First-principles data

- isolated Pd adatom on Ru(10-10): PBEsol (remark: the same calculation in r2SCAN+rVV10 missed its lab check on barriers) Ed (hopping, easiest direction) 0.335 eV, activation energy for adatom hopping in the second easiest direction 1.217 eV
- AlN(000-1) with adsorbed H, reaction GaCH3(g) + H* → GaH(CH3)* (insertion in a surface bond) at a surface N atom, 0.75 ML H coverage, 1.00 nm² surface cell: r²SCAN+rVV10 (remark: not checked against measurements) adsorption energy of the reactant before it reacts (negative values mean binding) -1.29 eV, reaction energy relative to the separated reactants -1.62 eV
- the aqueous oxidation of the Si-C bond of Si(OH)F2-CH3 (a cluster model of a low-k organosilicate) by H2O2, 3 further explicit waters, etchant at 1 mol/L, multistep oxidation: DLPNO-CCSD(T)/CBS//B3LYP-D4 plus ωB97M-V/SMD solvation (remark: this method missed its lab check) largest free energy barrier at 25 °C measured from the reactants or any preceding minimum 142.6 kJ/mol, log₁₀(k_TST/s⁻¹) per bond (25 °C, [etchant] = 1 M) -12.2
- self-standing graphene sheet, one impact of a neutral 5 eV Cl atom, normal incidence, aim line 1.10 Å off one topmost C and 1.11 Å off a second topmost C, 0 K: r²SCAN molecular dynamics (remark: not checked against measurements; an atom too slow to escape was removed all the same; one trajectory, not a mean) number of slab bonds that remain broken 0.00
- a-InGaZnO (In:Ga:Zn = 2:3:1), O atom (neighbours Ga at 1.92 Å (which has 4 O), Ga at 2.15 Å (5 O), In at 2.17 Å (5 O), In at 2.26 Å (6 O)), defect-free quenched configuration #7, spectral broadening 1 eV, measured ZnO peak used as the energy calibration standard: LAK with a full core hole on r²SCAN geometries (remark: not checked against measurements; a learned potential made the glass) cross section at the 1st of 4 maxima in the O K-edge NEXAFS spectrum 0.99 Mb, cross section at the 2nd of 4 maxima in the O K-edge NEXAFS 0.72 Mb, O K-edge XANES peak cross-section (peak 3 of 4) 0.49 Mb, O K-edge XAS peak cross-section (peak 4 of 4) 0.42 Mb
- the aqueous cleavage of the Si-Si bond of SiH(SiH3)(OH)-SiH3 (a cluster model of silicon) by F⁻ with NH4⁺, 3 further explicit waters, etchant at 1 mol/L, its parts already together, associative path: DLPNO-CCSD(T)/CBS//B3LYP-D4 plus ωB97M-V/SMD solvation (remark: this method missed its lab check) relative free energy of the product complex (PC) at 25 °C, with the sum of the isolated reactants set to zero -71.0 kJ/mol
- SiO2/GaN (polar faces), Si atom (bonded to 3 O at 1.58 to 1.60 Å and 1 F at 1.68 Å; bonded to the added F; 2.0 Å into the amorphous SiO2 from the interface at the Ga face (0001) of GaN) at an O vacancy with added F (charge +1; 1.0 Å into the amorphous SiO2 from the interface at the Ga face (0001) of GaN) in a stack: PBEsol ΔSCF on HSE06 geometries (remark: atoms' shifts narrowly missed their lab check; one small model of the interface; the frozen core made Si's shifts 12% too large in test molecules) defect-induced shift in the Si 2p binding energy of the same atom 1.29 eV, contribution of initial-state effects to the silicon 2p XPS shift compared with the same atom without the defect 1.12 eV, final-state contribution to the Si 2p core-level shift relative to the same atom without the defect 0.17 eV
- aqueous cleavage of the Si-C bond of Si(OH)F2-CH2SiH3 (a cluster model of SiC or SiCO) by water (helped by ethylenediamine), microsolvated by 3 extra waters, 1 mol/L etchant, associative route, not the most favorable path found: LC-ωPBE-D3(BJ)/SMD//B3LYP-D4 (remark: this method missed its lab check) largest free energy barrier at 25 °C measured from the reactants or any preceding minimum 136.6 kJ/mol
- unfunctionalized (10-10) face of ZnO in the wurtzite structure, surface Zn atom (bonded to 3 O, and to Cl of the adsorbate; 0.1 Å above the adsorbate-free surface's top heavy atom; one of 3 alike) beside reacted MoO2Cl2 (split into ClMoO2 (on O and Zn) and Cl (on Zn)), adsorption density 0.75 nm⁻²: HSE06 ΔSCF on r²SCAN+rVV10 geometries (remark: its lab check passed, but had no case like this; other products may be lower) Zn 2p3/2 core-level shift with respect to the substrate line 0.63 eV
- the aqueous cleavage of the Si-N bond of SiF3-NHCH3 (a cluster model of SiCN) by HF, 3 further explicit waters, etchant at 1 mol/L, an alternative to the lowest path found, associative path: DLPNO-CCSD(T)/CBS//B3LYP-D4 plus ωB97M-V/SMD solvation (remark: this method missed its lab check; rough, as a constrained structure stands in for a saddle; ωB97M-V's Si-N barriers are far below those from measured etch rates) largest free energy barrier at 25 °C measured from the reactants or any preceding minimum 83.7 kJ/mol
- non-crystalline Zn2SiO4, reaction Si-O + H2 → Si-H + H-O of one molecule with one Si-O bond, single reaction site chosen for low E_product, 1.65 Å bond, first shell of attacked Si: 4 O, of leaving O: 1 Si and 2 Zn, θ at O = 91° and 111° relative to the bond: PBE0-D3(BJ) on r²SCAN+rVV10 geometries (remark: barely checked against measurements; a learned potential made the glass; other bonds change too; probably about 0.2 eV too low, to judge by coupled cluster on molecules; the search is unsure in glasses with a metal; reducing the cations instead may be far more favourable) relative TS energy ΔETS (w.r.t. the gas-phase reactant and guest-free glass) 2.05 eV, energy barrier relative to the most stable pre-reaction complex at the bond 1.88 eV
- diamond cubic Si (Fd-3m), Au_Si-Li_i pair, charge +1, spin 3/2, about C3v symmetry, nucleus: Si with 4 Si at 2.35 to 2.36 Å, 5.86 Å from the atom with the most spin, mean of 3 alike: r²SCAN on HSE06 geometries (remark: the ground state is unsure) spin-up minus spin-down electron count in the atom's Voronoi cell 0.038 electrons
- zincblende ZnTe, Ge_Te, defect charge -2, concentration 1e20 cm⁻³, carrier-phonon scattering not included: HSE06 (partly with r²SCAN force constants) + T-matrix and Boltzmann transport (remark: the same calculation in r2SCAN missed its lab check on dopants that give free carriers; the change in the bonds probably reaches beyond the atoms calculated) mode-averaged phonon scattering rate at 0.5 THz due solely to defect-induced mass disorder 0.017 ns⁻¹, mode-averaged phonon scattering rate at 1 THz due solely to defect-induced mass disorder 0.34 ns⁻¹, mode-averaged phonon scattering rate at 1.5 THz due solely to defect-induced mass disorder 3.2 ns⁻¹, mode-averaged phonon scattering rate at 2 THz due solely to defect-induced mass disorder 8.7 ns⁻¹
- α-quartz GeO2 (P3121), N_O-H_i pair, charge 0, atom: O with 2 Ge at 1.76 to 1.77 Å, 2.2 Å from the defect: r2SCAN net Bader charge on O in the ground state -1.27 e, defect-induced change in the Bader charge on oxygen -0.01 e
- CHCCHCHCCH adsorbed on the Rh (100) facet: optB88-vdW//rev-vdW-DF2 (remark: the same calculation in rev-vdW-DF2 missed its lab check on binding energies) G_ads (harmonic), 10 Pa, 200 °C -4.71 eV, G_ads (harmonic), 10 Pa, 300 °C -4.37 eV, G_ads (harmonic), 10 Pa, 400 °C -4.03 eV
- the aqueous cleavage of the Sn-O bond of Sn(CH3)(OH)2-OSn(OH)2CH3 (a cluster model of a tin-oxo resist) by water (helped by NH3), 3 further explicit waters, etchant at 1 mol/L, hydrolysis: ωB97M-V/C-PCM//B3LYP-D4 (remark: this method missed its lab check; includes the metal's uptake of water; the metal may hold too few waters; forms with a further bridge, which can be much lower, were left out) reactant-complex free energy at 25 °C, referenced to the free reactants -43.2 kJ/mol, ΔG‡ (Sn–O cleavage, 25 °C, vs. separated reactants) -11.5 kJ/mol, relative free energy of the product complex (PC) at 25 °C, with the sum of the isolated reactants set to zero -22.0 kJ/mol